First-principles data

* CdBiP [No. 5]: r²SCAN density of states N(E) averaged over approximately EF ± 0.2 eV 0.026 states/eV per atom
* NbCo3 [No. 139], at 4.5 GPa: PBEsol cell volume per atom 11.5 A^3/atom
* Cd3Zn3SSe5 [Cm]: GW (G0W0 from r2SCAN) calculated band-gap energy 2.05 eV
* La2Ni4ZnGa3 [No. 115], +2.4% uniaxial strain along [110]: r²SCAN average lateral strain -1.169 %